Q: What does r2SCAN give for rutile-type manganese(II) fluoride?
A: The net spin moment is 0.00 μB per atom.

Q: What does r2SCAN give for BeB2N2 (space group Pnnm)?
A: The compression modulus is 245 GPa.

Task: estimate the r2SCAN result for Hf$_{3}$O$_{4}$ (space group P-6m2).
Answer: crystal density 9.04 g cm⁻³, energy above the lowest-energy combination of other phases 330 meV/atom, cohesion energy 7.29 eV per atom and density of states at the Fermi level 0.21 per eV per atom

Q: What does r²SCAN+rVV10 give for Sr3Ca6SiSb2N2 (space group P-3m1)?
A: The V/N is 26.4 Å³ per atom.

Task: estimate the r2SCAN result for BaNb2Co2As4 (space group P21/m).
Answer: calculated band gap E$_{g}$ 0.00 eV

Q: What does linear response in r²SCAN give for PbZr$_{2}$O$_{2}$ (space group I4/mmm)?
A: The r2SCAN electron-phonon coupling strength is 0.70.

Q: What does r²SCAN+rVV10 give for HBO2 (space group Pna21)?
A: The E$_{form}$ is -1.99 eV per atom.
When HBO2 (phase not stated) is measured, the formation enthalpy is -794.25 kJ/mol, or -2.058 eV/atom (298.15 K).

Task: estimate the r²SCAN+rVV10 result for the (001) Y$_{2}$Rh$_{3}$AuCd$_{2}$ surface (space group P-4m2).
Answer: E$_{surf}$ 1.56 J/m^2

Task: estimate the r²SCAN+DMFT at 600 K with a fixed double counting result for Sr$_{5}$Ni$_{2}$Pd$_{11}$ (space group R-3m) (double counting: fixed, bands: r2scan, kelvin: 600).
Answer: relative DMFT spectral weight of the magnetic ions at the poorer gap edge (taken as 0 for no gap or a gap set by a wide band) 0.00 %

Task: estimate the HSE06 result for FeInO3 (space group R32).
Answer: calculated band gap E$_{g}$ 3.73 eV

Task: estimate the r2SCAN result for NiIr$_{5}$ (space group Pmmn).
Answer: compression modulus 345 GPa

Q: What does r²SCAN+rVV10 give for ScCr$_{2}$As$_{2}$ (space group P-3m1)?
A: The V/N is 18.4 Å³ per atom.

Q: What does r²SCAN+U give for Fe$_{4}$Ti$_{3}$O$_{12}$ (space group C2/m)?
A: The net spin moment is 0.00 μB per atom.

Q: What does r²SCAN+rVV10 give for Ti$_{2}$PN (space group Pbam)?
A: The net spin moment is 0.00 μB per atom.

Task: estimate the r2SCAN result for the (11-20) V$_{6}$WO$_{12}$ surface (space group R-3).
Answer: E$_{surf}$ 1.07 J/m^2

Q: What does r2SCAN give for the (11-26) Fe$_{8}$Si surface (space group R-3)?
A: The E$_{vac}$ − E$_{F}$ is 4.03 eV.

Task: estimate the r2SCAN result for TiIn$_{2}$Ge (space group P2$_{1}$/c).
Answer: V/N 21.6 Å³ per atom

Q: What does AMSET (on r²SCAN's bands) give for PbMg$_{2}$O$_{4}$ (space group Imma)?
A: The electron drift mobility in the PV cell is 199.2 cm2/V·s and the hole mobility μ$_{p}$ in the solar cell is 4.4 cm2/V·s.

Q: What does r2SCAN give for Zr$_{3}$Ge (space group P4$_{2}$/n)?
A: The crystal density is 6.81 g cm⁻³, the energy above the lowest-energy combination of other phases is 8 meV/atom, the cohesion energy is 5.83 eV per atom and the density of states at the Fermi level is 0.99 per eV per atom.

Task: estimate the r2SCAN result for NaTi(CN2)2 (space group R-3m).
Answer: E$_{form}$ -0.58 eV per atom

Q: What does r2SCAN give for Y$_{4}$MgIrSi$_{2}$ (space group I4/mcm)?
A: The calculated band gap E$_{g}$ is 0.00 eV.

Q: What does r2SCAN give for Y$_{2}$HfH$_{7}$ (space group P-3m1)?
A: The calculated band gap E$_{g}$ is 0.00 eV.

Q: What does r2SCAN give for Ag$_{3}$Sn$_{6}$As (space group P2$_{1}$/m)?
A: The crystal density is 6.31 g cm⁻³, the energy above the lowest-energy combination of other phases is 71 meV/atom, the cohesion energy is 3.05 eV per atom and the density of states at the Fermi level is 0.25 per eV per atom.

Task: estimate the r2SCAN result for Ba$_{2}$CuNiMn$_{2}$N$_{3}$ (space group Immm).
Answer: E$_{form}$ -0.39 eV per atom

Task: estimate the r²SCAN+rVV10 result for Sn$_{3}$GeTe$_{4}$ (space group Cm).
Answer: E$_{form}$ -0.21 eV per atom

Q: What does r2SCAN give for the (111) cubic Laves phase ScFe$_{2}$ surface?
A: The E$_{vac}$ − E$_{F}$ is 3.14 eV.

Task: estimate the r²SCAN+U result for V2O2(AsO4) (space group P212121).
Answer: crystal density 4.55 g cm⁻³ and energy above the lowest-energy combination of other phases -10 meV/atom

Q: What does r2SCAN give for SrMnRuO$_{5}$ (space group C2)?
A: The shear modulus of elasticity is 35 GPa and the Young's modulus of elasticity is 91 GPa.

Q: What does r²SCAN+U give for NaLi$_{2}$Cu$_{3}$Ir$_{2}$O$_{12}$ (space group Pn-3)?
A: The calculated minimum vertical gap between the valence and conduction bands is 0.09 eV.

Task: estimate the r²SCAN+U result for CuVF4 (space group P1) (remark: the magnetic order is undecided).
Answer: net spin moment 0.27 μB per atom

Task: estimate the HSE06 result for Cs$_{2}$BaTiSe$_{5}$ (space group P2$_{1}$2$_{1}$2$_{1}$).
Answer: calculated band gap E$_{g}$ 1.48 eV

Task: estimate the r2SCAN result for YCrRu (space group Imma).
Answer: crystal density 7.38 g cm⁻³, energy above the lowest-energy combination of other phases 109 meV/atom, cohesion energy 4.74 eV per atom and density of states at the Fermi level 0.91 per eV per atom